DFT results

Substitutional Au adjacent to substitutional Al in diamond cubic elemental silicon (charge +1, spin 1/2, about Cs symmetry, nucleus: Si with 3 Si at 2.34 to 2.36 Å and 1 Au at 2.42 Å, with the most spin) was studied in DD-PBE0 on HSE06 geometries, where its net spin on the atom (in its Voronoi cell) equals 0.181 electrons.